compound & symmetry & case & method & remark & result \\
\hline
(010)-oriented MgHgZnTe3 surface & Cm & 8.9 Å film & r²SCAN+D4 & - & IP 5.56 eV \\
K2NaRhF6 & Fm-3m & - & vdW-DF2 & - & theoretical max. energy gap near EF 2.228 eV; theoretical energy of the lowest unoccupied state relative to the highest occupied state 2.228 eV \\
(0001)-oriented NiSn3 surface & P63/m & 5.9 Å film & r2SCAN meta-GGA & - & nearest-neighbor distance averaged over all atoms 2.621 Å; geometric slab thickness excluding atomic radii 4.091 Å; shortest interatomic contact 2.528 Å \\
SnGe5 & P3m1 & neutral germanium on the tin site (Ge_Sn) (site 1 of 2), 48-atom cell, Sn-rich & DFT (PBEsol) & - & ΔEf -0.22 eV \\
V2Fe5 & I4/mmm & - & DFT (PBEsol) & - & magnetization M 1.31 μB per atom \\
PtPb3Bi & P42/mnm & - & HSE06 hybrid DFT & - & density of states within about 0.4 eV of the Fermi energy 0.380 states/eV per atom \\
(110)-oriented Sc4FeGa surface & C2/c & 12.5 Å film & r2SCAN meta-GGA & - & density of states within about 0.2 eV of the Fermi energy 0.991 states/eV per atom \\
MoRhPt & I4mm & (110) surface, 5.8 Å film & MACE-MPA-0 (machine-learned potential) & - & surface formation energy 2.50 J/m2 \\
PbHg4Se5 & Imm2 & (100) surface, 4.4 Å film & HSE06 hybrid DFT & - & IP 6.01 eV \\
SnTe2 & P-3m1 & (0001) surface, 22.8 Å film & MS-PBEl & doubtful: it includes the strain energy of another functional's geometry & surface formation energy 0.03 J/m2 \\
LaRuRhSiP & C2 & - & RPA@r²SCAN & - & enthalpy of mixing ΔH_mix from the I4mm end members LaRu2SiP and LaRh2SiP -8.372 meV/atom \\
MgAu4Zn2Al & R-3m & - & rev-vdW-DF2 & - & density of states within about 0.4 eV of the Fermi energy 0.253 states/eV per atom \\